First-principles data

crystal	symmetry	case	method	remark	result
ordered Si<sub>0.5</sub>Ge<sub>0.5</sub>O<sub>2</sub>	Cmmm	-	LDA	-	electron effective mass m* 0.36 m₀
Ni4AuSn	C2/m	-	PBEsol	-	V/N 12.9 Å3/atom
Zn2Hg3Te5	I-4m2	-	PET-OMat-S+D3(BJ) (machine-learned potential)	-	arithmetic mean of the Voigt and Reuss shear moduli 15.27 GPa; Hill-averaged Young's modulus 40.90 GPa; C11 66.92 GPa; C12 22.90 GPa; C13 36.74 GPa; C33 53.96 GPa
PrSCl	P4/nmm	+3.6% [110]/[001] shear strain	r2SCAN	-	largest local spin magnetic moment μ<sub>spin</sub> 1.870 Bohr magnetons; shear component of the stress tensor 1.130 GPa
Ba2Ti2SnO8	C2/m	-	HSE06	-	mass per unit volume 5.247 g cm⁻³; average nearest-neighbor distance 2.048 Å; length of lattice vector a 12.48 Å; lattice parameter b 6.207 Å; c 5.378 Å; cell angle beta (conventional cell) 110.3 degrees
SrZnO2	P4/mmm	-	LDA	-	density of states N(E) averaged over approximately E<sub>F</sub> ± 0.2 eV 0.087 states/eV per atom
intermetallic V<sub>5</sub>MoRu<sub>4</sub>	P4/mmm	-	rev-vdW-DF2	-	enthalpy of formation -0.22 eV per atom
HfTiZr<sub>2</sub>Pt<sub>2</sub>Si<sub>6</sub>	Cm	-	SevenNet-l3i5 (machine-learned potential)	-	enthalpy of formation -0.68 eV per atom
Cs<sub>4</sub>F<sub>3</sub>Br	Pmmm	-	HSE06	doubtful	direction-averaged hole mass m<sub>h</sub> (harmonic mean) 1.089 m₀
intermetallic TaRhCoZn	F-43m	-	r2SCAN	doubtful: the cell is unstable against strain in DFT	longitudinal acoustic velocity (polycrystalline average) 5.024 km/s; transverse acoustic velocity v<sub>T</sub> in polycrystalline form 2.468 km/s; θ<sub>D</sub> from elastic constants 342.6 K
ordered TiIn<sub>0.8</sub>Ga<sub>0.2</sub>	P4/mmm	uniaxial strain ε = +1.5% along [110]	r2SCAN	-	density of states N(E) averaged over approximately E<sub>F</sub> ± 0.2 eV 0.726 states/eV per atom; strain-induced change in total energy 1.458 meV atom⁻¹; tension-positive uniaxial stress 1.837 GPa
intermetallic Ta<sub>4</sub>Ag	I4/m	-	PBEsol	-	K<sub>0</sub> 189 GPa
TlCrF<sub>6</sub> (thallium chromium fluoride)	R-3	+1.5% (0001) biaxial strain, out-of-plane dimension fixed	PBEsol	-	average nearest-neighbor distance 1.935 Å; minimum first-shell distance around F 1.897 Å; distance from fluorine to the furthest atom in its first coordination sphere 1.897 Å
La<sub>2</sub>Al<sub>2</sub>Pb<sub>3</sub>Ge (lanthanum aluminum lead germanide)	P3m1	uniaxial strain ε = +0.8% along [11-20]	PBEsol	-	length of lattice vector a 4.834 Å; c 10.82 Å; mass per unit volume 7.732 g cm⁻³; average nearest-neighbor distance 2.936 Å; minimum first-shell distance around Pb 2.806 Å; distance from lead to the furthest atom in its first coordination sphere 2.867 Å
In<sub>3</sub>GaPAs<sub>3</sub>	P3m1	-0.75% (0001) biaxial strain	PBEsol	-	strain-induced change in total energy 1.250 meV atom⁻¹; mean biaxial stress (tension positive) -0.990 GPa
PbTiGeO<sub>5</sub>	C2/c	-	TASK	-	calculated lowest direct band-gap energy E<sub>dir</sub> 2.740 eV